Compound & System & Theory & Remark & Energy barrier for hopping into an adjacent Ta vacancy [eV] \\
\hline
Si atom occupying an Ta site in amorphous Ru37Ta37N26 & arithmetic mean over sites & RPBE on r2SCAN geometries & not checked against measurements; a learned potential made the glass; only 2 sites gave a value; sites were chosen for an easy hop of the host's atom & 0.74 \\